We ran LDA on a nanosheet of magnesium alanate (P-3m1, no. 164) (2 layers) and found that its VBM depth below vacuum is 7.7 eV.